Computed values

- MoOS (P4/nmm, No. 129), freestanding sheet, 2 layers thick: PBE+D3(BJ) mean distance to the nearest neighbour 2.250 Å, height between the outermost atoms 12.94 Å, mean spacing of the layers 7.842 Å
- Mg$_{3}$OS$_{3}$Zn (Amm2, No. 38), neutral Mg-on-Zn antisite defect (Mg$_{Zn}$), calculated in a cell of 32 atoms: r2SCAN mean outward shift of the defect site's first shell of neighbours 0.059 Å, largest shift of a host atom 0.062 Å